Computed values

We ran HSE06+D3(BJ)//r²SCAN+rVV10 on a 4-atom Sb cluster on α-cristobalite SiO2(101) with 2.4 OSiMe3 and 2.4 OH per nm² (lowest form found, unreacted with the surface) (remark: the same calculation in r2SCAN+rVV10 missed its lab check; may include a change of the surface itself; includes a change of depth between the clusters) and found that its energy to split into supported clusters of 2 and 2 atoms is 3.14 eV.